First-principles data

| Formula | Theory | Remark | Result |
|---|---|---|---|
| HfH(NH2)Cl2 on the mixed hafnium/nitrogen-terminated HfN (100) surface | rev-vdW-DF2 | - | net Bader charge on the adsorbate -0.82 e; work function change on adsorption (one adsorbate per 1.03 nm²) 0.28 eV; highest harmonic wavenumber of the adsorbate 3423 cm-1 |
| reaction NiCl2* + H* → NiCl* + HCl* on Al-terminated NiAl(100) | RPBE//rev-vdW-DF2 | freeing the products takes more than this barrier; only an estimate, as no saddle converged; a reactant or product has no intact minimum | activation barrier from the separately adsorbed reactants 1.91 eV |